## α-cristobalite SiO2(101) with 4.9 single silanols per nm², loss peak (mostly the O-H stretch of OH bonded to Hf) in the infrared difference spectrum (after less before, reacting groups only, field normal to the surface, 20 cm-1 line width) of the step O-HfCl2(OH)* + H2O → O-HfCl(OH)2* + HCl (earlier: HfCl4 binds at O-H and loses Cl as HCl, then H2O replaces the grafted group's Cl with OH, releasing HCl), 1.6 nm² cell
r²SCAN+rVV10 results
remark: not checked against measurements; the product may have lower forms
IR intensity loss per cell (equivalent single line of the same peak height): 7.2 km/mol